{"compound": "Sn3S4Se2", "space_group": "R3", "system": "sheet, 2 layers", "method": "HISS", "remark": "doubtful", "electron affinity (EA) [eV]": 4.9}